Simulation summary

formula	case	theory	remark	result
gas-phase ligand exchange Ru(C2H5)Cp(CO)2 + AlCl3 → RuCpCl(CO)2 + Al(C2H5)Cl2	-	ωB97M-V//ωB97X-D3(BJ)	not checked against measurements	enthalpy of reaction at 298 K 46.1 kJ mol⁻¹; ΔrG(100 °C, 1 bar) 37.8 kJ mol⁻¹; ΔrG(200 °C, 1 bar) 36.0 kJ mol⁻¹; ΔrG(300 °C, 1 bar) 34.3 kJ mol⁻¹; ΔrG(400 °C, 1 bar) 32.6 kJ mol⁻¹
gas-phase reaction Rh(C2H4)2Cp → Rh(C2H4)Cp + C2H4	-	rev-vdW-DF2//PBE0-D3(BJ)	not checked against measurements	reaction enthalpy at 298 K 172.5 kJ mol⁻¹
the gas-phase reaction CH2C(OH)CHCO → CH2C(CH)OH + CO	-	optB88-vdW//PBE0-D3(BJ)	not checked against measurements; a species has a lower, rearranged form	reaction enthalpy at 298 K 304.9 kJ mol⁻¹
gas-phase reaction MoH2Cp2 + Si(OH)(OSiH3)3 → MoHCp2(OH) + SiH(OSiH3)3	second reactant: a molecular model of a lone silanol; surface modeled: silica	ωB97M-V//ωB97X-D3(BJ)	not checked against measurements	enthalpy of reaction at 298 K 148.9 kJ mol⁻¹; ΔrG(100 °C, 1 bar) 155.1 kJ mol⁻¹; ΔrG(200 °C, 1 bar) 156.3 kJ mol⁻¹; ΔrG(300 °C, 1 bar) 157.5 kJ mol⁻¹; ΔrG(400 °C, 1 bar) 158.7 kJ mol⁻¹